{"compound": "c-elemental silicon", "system": "Hf at an interstitial site, charge +2, spin 1, about C3v symmetry, nucleus: Si with 4 Si at 2.33 to 2.52 Å and 1 Hf at 2.52 Å, 2.52 Å from the atom with the most spin, mean of 3 alike", "method": "DD-PBE0 on HSE06 geometries", "remark": "the ground state is unsure", "net spin on the atom (in its Voronoi cell) [electrons]": 0.051}